Calculated properties

Crystal	Symmetry	System	Method	Remark	Result
GeSiC	P-3m1	Si_{Ge}^0, pure-element reservoirs, 24-atom supercell	DFT-r2SCAN	-	formation energy -0.46 eV
Ni2Pt2W	C2/m	-	r2SCAN+rVV10	doubtful: it includes the strain energy of another functional's geometry	formation energy -0.21 eV/atom
AuPd5(1 0 0) surface	C2/m	film 4.5 angstroms in thickness	EAM (force field)	-	surface energy 1.40 J/m2
TiZr4Hf3N8	Cm	-	DFT-r2SCAN	-	density of states within about 0.4 eV of the Fermi level 0.331 states/eV per atom